Calculated properties

compound, space group, case, method, electron affinity [eV]
trirutile magnesium bismuthate(110) surface, -, "outermost layer 3 O, subsurface Bi4Mg2O6, from the bulk band edges", HSE, 7.87
AlSr3N3(10-1) surface, P2_1/c, "outermost layer 2 Sr, subsurface SrAl, from the bulk band edges", r²SCAN, -0.49
Y7LaO12(011) surface, I2_12_12_1, "outermost layer O, subsurface YO, from the bulk band edges", r²SCAN, 0.56
strontium fluorapatite (Sr5(PO4)3F), -, "(10-11) surface, outermost layer a half layer of O, subsurface Sr, a half layer of O and O, from the bulk band edges", HSE, -0.40
Ag3TaTe2Se2, Cmm2, "(001) surface, ending in half a plane of Ag over 2 Se, from the bulk band edges", r2SCAN+rVV10, 2.81
tolovkite (IrSbS), -, "(111) surface, outermost layer 3 S, subsurface Sb, from the bulk band edges", r²SCAN, 4.49
chalcopyrite silver aluminum telluride(101) surface, -, "outermost layer Te, subsurface Al, from the bulk band edges", r2SCAN+rVV10, 3.71
boron sulfide(100) surface, P2_1/c, "outermost layer B, subsurface 2 S and B, from the bulk band edges", HSE, 4.08
VAgOF4(100) surface, P2_1/c, "outermost layer F (out of VF), subsurface 2 F, V (out of VF) and AgO, from the bulk band edges", HSE, 5.92
Tl2PbSe2O8(11-20) surface, R-3m, "outermost layer 2 O, subsurface Tl2PbSe2O4, from the bulk band edges", r2SCAN+rVV10, 3.25
ordered Mg0.5Hg0.25Cd0.25Se(001) surface, I-42m, "outermost layer Hg (out of HgCd), subsurface 2 Se, from the bulk band edges", HSE, 4.37
AlSr3As3(001) surface, Cmce, "outermost layer Sr, subsurface 2 Sr, from the bulk band edges", r2SCAN+rVV10, 2.27
GaCuSiSe4(110) surface, I-4, "outermost layer SiSe2, subsurface CuGaSe2, from the bulk band edges", r²SCAN, 3.88
NiFeTi2Sb2(0001) surface, R3m, "outermost layer Sb, subsurface Ni, from the bulk band edges", HSE, 3.91
ScAlN2, Pmc21, "(100) surface, ending in AlN over ScN, from the bulk band edges", r²SCAN, 2.76
AlRhFeTi(100) surface, F-43m, "outermost layer a half layer of FeRh, subsurface TiAl, from the bulk band edges", HSE, 2.46